PbSe (space group P63/mmc), (10-10) surface, 14.6 Å film
functional: DFT (PBEsol)
specific surface energy: 0.32 J/m2

Ag2PtSr5 (space group C2/c), substitutional Cd impurity at the Ag site, 12.5% Cd-doped
functional: DFT (PBEsol)
mean density of states in a window of roughly ±0.4 eV centred on EF: 0.603 states/eV per atom

SnPtGe (space group F-43m)
functional: hybrid DFT (HSE06)
mean density of states in a window of roughly ±0.4 eV centred on EF: 0.327 states/eV per atom

GeNi2V(010) slab (space group P21/m), slab thickness = 3.8 Å
functional: DFT (r2SCAN)
nearest-neighbor distance averaged over all atoms: 2.325 Å
z_max − z_min of the slab's atomic positions: 2.349 Å
shortest interatomic distance: 2.178 Å

AlGaS2Se (space group Cm), neutral Al vacancy defect, 30-atom host supercell
functional: hybrid DFT (HSE06)
calculated width of the largest electronic gap close to EF: 1.410 eV
calculated energy gap between occupied and unoccupied states: 0.000 eV
largest local magnetic moment (spin contribution): 0.163 μ_B

GeSi2 (space group I41/amd)
functional: hybrid DFT (HSE06)
length of lattice vector a: 3.899 Å
c lattice constant: 16.52 Å
calculated density: 3.405 g/cm³
nearest-neighbor distance averaged over all atoms: 2.375 Å
d_min (non-H atoms only): 2.362 Å

O8PVY2 (space group I-4m2)
functional: hybrid DFT (HSE06)
calculated width of the largest electronic gap close to EF: 4.675 eV
calculated energy gap between occupied and unoccupied states: 4.675 eV

Sr4Pt2Cd6Al5Ga3 (space group Fmm2)
functional: PET-MAD-S 1.6 (machine-learned potential)
bulk modulus K: 56 GPa

Ta2Nb, (10-10) film, about 12 Å thick ({211} on the underlying cubic axes)
functional: DFT (PBEsol)
electron work function: 3.98 eV

GeMo3Nb3Sn (space group R3), substitutional Sb impurity at the Sn site, substituted fraction x = 1/4
functional: DFT (r2SCAN)
substitution energy E_sub: -0.21 eV

AgBC4PN3 (space group R3m)
functional: hybrid DFT (HSE06)
bulk modulus K: 31 GPa

AuClTe2(010) slab (space group Cm), slab thickness = 6.0 Å
functional: hybrid DFT (HSE06)
remark: doubtful
mean density of states in a window of roughly ±0.2 eV centred on EF: 0.170 states/eV per atom